| Formula | Space group | System | Functional | Remark | Result |
|---|---|---|---|---|---|
| hydroxylated α-cristobalite SiO₂(101) (single silanols, 4.9 OH/nm²) | - | loss peak (mostly the O-H stretch of hydrogen-bonded OH bonded to Si) in the infrared difference spectrum (after less before, reacting groups only, field normal to the surface, 20 cm-1 line width) of the step O-MoCl4* + H2O → O-MoCl3(OH)* + HCl (earlier: MoCl5 binds at O-H and loses Cl as HCl), 1.6 nm² cell | r²SCAN+rVV10 | such values missed their lab check in r2SCAN+rVV10; the product may have lower forms | vibrational frequency in the harmonic approximation 3633 1/cm |
| wurtzite GaN | P6₃mc | nearest-neighbor As_N–B_Ga pair, charge 0, Cs symmetry, local vibrational mode: the highest of 5 | HSE06 at r²SCAN's lattice | - | vibrational frequency in the harmonic approximation 856 1/cm |
| ferroelectric orthorhombic HfO₂ | - | nearest-neighbor Ti_Hf–Hᵢ pair, charge +2, C1 symmetry, local vibrational mode: the 3rd highest of 3, a bend or wag of H across its bond to O | HSE06 at r²SCAN's lattice | may lie within the host's longitudinal optical band | vibrational frequency in the harmonic approximation 809 1/cm |
| β-Si3N4(0001) with 6.0 OH and 6.0 NH per nm² | - | band of the Si-O stretch of OH bonded to Si (one mode per cell) at the reacting site after the step O-H* + SiMe3(NMe2) → O-SiMe3* + HNMe2, 1.5 nm² cell | r²SCAN+rVV10 | such values missed their lab check in r2SCAN+rVV10; the product may have lower forms | vibrational frequency in the harmonic approximation 918 1/cm; harmonic frequency with H replaced by D 915 1/cm |
| diamond cubic Si | Fd3̄m | nearest-neighbor Sn_Si–Cᵢ pair, charge -1, Cs symmetry, local vibrational mode: the 2nd highest of 4 found about its light atoms | r²SCAN | the defect has a further local mode, which wasn't calculated | vibrational frequency in the harmonic approximation 864 1/cm; ω_harm (64-site cell, 1 k-point) 862 1/cm; harmonic wavenumber ν̃ with the defect's carbon-12 atom replaced by carbon-13 839 1/cm; wavenumber ν̃ in the harmonic approximation (Si-30 replacing one Si-28 atom 1.76 Å away from the defect's C) 858 1/cm |